Task: estimate the rev-vdW-DF2 result for CH₃I on W(110).
Answer: minimum bond length from adsorbed-species iodine to surface tungsten 2.82 angstrom, longest C-H bond length in the adsorbate 1.10 angstrom and C–I bond length in the adsorbate 2.25 angstrom